Computed values

bare Cu(111), surface Cu atom (bonded to 9 Cu, and to 2 C of the adsorbate; 0.1 Å above the adsorbate-free surface's top heavy atom) beside intact adsorbed hexafluoroacetylacetone (enol), coverage 1.14 per nm² by r2SCAN on r2SCAN+rVV10 geometries -> net Bader charge of the copper atom in the ground state 0.11 e, Bader charge of Cu with the core hole (hole charge included) 0.60 e